## C12H10Br2O6 (P21/c, monoclinic)
r²SCAN+rVV10 results
c-axis hole effective mass: 2.1 m_e
hole eff. mass (b direction): 13 m_e
hole effective mass along a*: 43 m_e

## Zn2InTeO6 (C2/c)
r2SCAN meta-GGA results
mh* (11° from a): 1.8 m_e
hole eff. mass (b direction): 4.4 m_e
hole effective mass at 11 degrees from the direction perpendicular to the ab plane: 8.7 m_e

## AgPO3 (silver metaphosphate) (P21/c, monoclinic)
r2SCAN meta-GGA results
hole eff. mass (b direction): 4.6 m_e
mh* (29° from a*): 12 m_e

## Mg2TcO4 (Imm2, orthorhombic)
r2SCAN meta-GGA results
c-axis hole effective mass: 2.4 m_e
hole eff. mass (b direction): 6.7 m_e
mh* along a: 7.2 m_e

## K4Ni3F10 (I4/mmm, tetragonal)
r²SCAN+U results
hole effective mass in the ab plane: 32 m_e

## BaMo(AsO4)2 (P-3, trigonal)
r²SCAN+U results
hole effective mass in the ab plane: 6.6 m_e
c-axis hole effective mass: 41 m_e

## PrMo2SbO9 (C2/c, monoclinic)
r2SCAN meta-GGA results
hole mass 18° off the c-axis: 5.8 m_e
mh* (18° from a*): 20 m_e
hole eff. mass (b direction): 40 m_e

## Rb4As2S5 (Cm, monoclinic)
r²SCAN+rVV10 results
mh* at 4° from [101]: 3.0 m_e
mh* at 14° from [10−1]: 5.0 m_e
hole eff. mass (b direction): 5.1 m_e

## K2BaNb2O7 (I4/mmm, tetragonal)
r2SCAN meta-GGA results
hole effective mass in the ab plane: 2.5 m_e

## SbSCl9 (R-3m)
r²SCAN+rVV10 results
hole effective mass in the ab plane: 5.7 m_e
c-axis hole effective mass: 42 m_e

## Li3CuFe2O6 (C2/m, monoclinic)
r²SCAN+U results
hole eff. mass (b direction): 1.1 m_e
mh* at 22° from [101]: 3.3 m_e

## K2AcBiS4 (P2/m)
r²SCAN+rVV10 results
mh* along a: 0.57 m_e
hole eff. mass (b direction): 4.7 m_e
out-of-plane hole effective mass (⊥ ab): 35 m_e

## Li3Sc2NpSe6 (C2/m, monoclinic)
r2SCAN meta-GGA results
hole eff. mass (b direction): 2.1 m_e
mh* (9° from a*): 3.3 m_e
hole mass 9° off the c-axis: 8.7 m_e

## Na3AlP2 (Ibam, orthorhombic)
r2SCAN meta-GGA results
c-axis hole effective mass: 0.80 m_e
mh* along a: 2.4 m_e
hole eff. mass (b direction): 7.7 m_e

## TlCrGeSe3 (P21/m, monoclinic)
r²SCAN+rVV10 results
hole eff. mass (b direction): 0.20 m_e
mh* (2° from a): 0.37 m_e
hole effective mass at 2 degrees from the direction perpendicular to the ab plane: 6.9 m_e

## CsRb4K3F8 (R-3m, rhombohedral)
r2SCAN meta-GGA results
hole effective mass in the ab plane: 3.0 m_e
c-axis hole effective mass: 3.1 m_e

## adolfpateraite (KUO2(SO4)(OH)·H2O)
r2SCAN meta-GGA results
hole eff. mass (b direction): 9.2 m_e
hole mass 4° off the c-axis: 15 m_e

## RbSrBiCl6 (P-31c, trigonal)
r²SCAN+rVV10 results
hole effective mass in the ab plane: 24 m_e
c-axis hole effective mass: 30 m_e

## Sr3PuO6 (R-3)
r2SCAN meta-GGA results
hole effective mass in the ab plane: 16 m_e
c-axis hole effective mass: 17 m_e

## Na3Pb2NpS6 (C2/m)
r2SCAN meta-GGA results
hole eff. mass (b direction): 0.99 m_e
mh* (5° from a*): 1.6 m_e
hole mass 5° off the c-axis: 7.8 m_e

## SrAgScTe3 (Cmcm)
r²SCAN+rVV10 results
mh* along a: 0.19 m_e
c-axis hole effective mass: 0.67 m_e
hole eff. mass (b direction): 1.0 m_e

## Cs2Al2Si3O10 (Fdd2, orthorhombic)
r2SCAN meta-GGA results
c-axis hole effective mass: 1.9 m_e
hole eff. mass (b direction): 12 m_e
mh* along a: 14 m_e

## KSnVCl6 (P312, trigonal)
r²SCAN+U+rVV10 results
hole effective mass in the ab plane: 1.4 m_e
c-axis hole effective mass: 3.7 m_e

## BiCrO4Cl (C2/m, monoclinic)
r2SCAN meta-GGA results
mh* at 3° from [101]: 1.3 m_e
hole mass 20° off the c-axis: 5.7 m_e
hole eff. mass (b direction): 6.7 m_e

## LiPbInCl6 (P-31c, trigonal)
r²SCAN+rVV10 results
hole effective mass in the ab plane: 1.6 m_e
c-axis hole effective mass: 0.74 m_e

## Pb4CdTe5 (I4/mmm, tetragonal)
r²SCAN+rVV10 results
hole effective mass in the ab plane: 0.29 m_e
c-axis hole effective mass: 0.12 m_e

## ZnHfTeO6 (P-31c)
r2SCAN meta-GGA results
hole effective mass in the ab plane: 8.3 m_e
c-axis hole effective mass: 2.5 m_e

## Sr3YFeO6 (R-3c, rhombohedral)
r²SCAN+U results
hole effective mass in the ab plane: 41 m_e
c-axis hole effective mass: 14 m_e

## La2CrO6 (C2/c, monoclinic)
r2SCAN meta-GGA results
hole eff. mass (b direction): 2.6 m_e
hole mass 3° off the c-axis: 3.7 m_e
mh* (3° from a*): 15 m_e

## K2MnP2S6 (P21/c)
r²SCAN+rVV10 results
mh* at 4° from [10−1]: 2.6 m_e
mh* at 17° from [101]: 4.6 m_e
hole eff. mass (b direction): 13 m_e

## SrGeOS (Pbcm, orthorhombic)
r2SCAN meta-GGA results
c-axis hole effective mass: 2.1 m_e
hole eff. mass (b direction): 2.2 m_e
mh* along a: 2.2 m_e

## Ni2FePaO6 (R3, rhombohedral)
r²SCAN+U results
hole effective mass in the ab plane: 1.8 m_e
c-axis hole effective mass: 2.0 m_e